formula & space group & case & method & remark & surface energy per unit area [J/m^2] \\
\hline
TaTlO$_{4}$ & P2/c & (010) surface & r²SCAN & - & 0.64 \\
Zn$_{2}$HgSi$_{3}$As$_{6}$ & I2$_{1}$2$_{1}$2$_{1}$ & (301) surface & r²SCAN & - & 0.68 \\
Sm$_{2}$Ge$_{2}$O$_{7}$ pyrochlore & - & (211) surface & r²SCAN & - & 1.73 \\
CdAgLiSiS$_{4}$ & I$\bar{4}$ & (101) surface & r2SCAN+rVV10 & - & 0.59 \\
W$_{3}$KTe$_{3}$ & P6$_{3}$/m & (10$\bar{1}$0) surface & r2SCAN+rVV10 & - & 0.28 \\
GdBi5Ge6Te15 & P31m & (10-10) surface & r2SCAN+rVV10 & - & 0.49 \\
AcSBr & Pnma & (100) surface & r2SCAN+rVV10 & - & 0.59 \\
Cs2Ge2SiO7 & C2 & (001) surface & r2SCAN+rVV10 & - & 0.26 \\
MgAl3SnN5 & I-4 & (312) surface & r²SCAN & may be polar & 2.50 \\
SnZrLi$_{2}$S$_{4}$ & P2/c & (10$\bar{1}$) surface & r2SCAN+D3 & - & 0.50 \\
SnIrTi$_{6}$O & Pmn2$_{1}$ & (012) surface & PBEsol & - & 2.00 \\
ZrTa2N4 & Cmcm & (001) surface & r²SCAN & - & 1.56 \\
PdCs$_{6}$I$_{4}$ & R$\bar{3}$c & (21$\bar{3}$1) surface & r2SCAN+rVV10 & - & 0.20 \\
CuGe$_{2}$P$_{3}$ & Cc & (13$\bar{3}$) surface & r²SCAN & - & 0.91 \\
BeHgSe$_{2}$ & I$\bar{4}$2d & (110) surface & r²SCAN & - & 0.33 \\
Na2GaAlTe4 & I-42m & (301) surface & r2SCAN+rVV10 & - & 0.38 \\
NbTiO$_{3}$ & R$\bar{3}$ & (10$\bar{1}$1) surface & r²SCAN & - & 1.41 \\
BeAl2SiO6 & Cmcm & (201) surface & r²SCAN & - & 1.56 \\
B-type Gd$_{2}$Si$_{2}$O$_{7}$ & - & (001) surface & r²SCAN & - & 0.90 \\
TaBaO$_{3}$ & Pm$\bar{3}$m & (100) surface & r²SCAN & - & 1.28 \\
Na2Tl5Ag3Mg2Hg2S14 & P21 & (100) surface & r²SCAN & - & 0.32 \\
Mo$_{2}$C & Pnnm & (111) surface & r²SCAN & - & 2.78 \\
NaTe$_{2}$ & I4/mcm & (100) surface & r²SCAN & perhaps lowered by a distortion & 0.20 \\
Al$_{3}$Pd & Cmcm & (010) surface & PBEsol & - & 1.24 \\
Zn$_{3}$Ni$_{2}$Y & P6/mmm & (11$\bar{2}$0) surface, nonmagnetic calculation & PBEsol & - & 1.57 \\
L10 AgPd & P4/mmm & (001) surface & r2SCAN+rVV10 & - & 1.73 \\
ScW3B4 & Amm2 & (100) surface & r²SCAN & - & 2.81 \\
ordered Mg$_{0.4}$Cd$_{0.2}$Zn$_{0.4}$S & I$\bar{4}$m2 & (100) surface & r²SCAN & - & 0.57 \\
Sc$_{2}$Ge$_{2}$O$_{7}$ & Fd$\bar{3}$m & (100) surface & r²SCAN & perhaps lowered by a distortion & 2.08 \\
As1 Br1 Zn2 & I$\bar{4}$2d & (2 1 1) face & r2SCAN+rVV10 & - & 0.53 \\
NbAg & P4/nmm & (001) surface & r²SCAN & - & 1.33 \\
NbRaO$_{3}$ & P6$_{3}$/mmc & (11$\bar{2}$6) surface & r2SCAN+rVV10 & - & 1.46 \\